Computed values

Formula & Space group & Method & Phonon-limited electrical resistivity at 300 K including spin-orbit coupling [μΩ-cm] & Conduction-electron mean free path at 300 K with spin-orbit effects included [nm] \\
\hline
La$_{4}$Te$_{3}$ & No. 65 & phonons alone in PBEsol, at 300 K, with spin-orbit coupling & 66.28 & 5.2 \\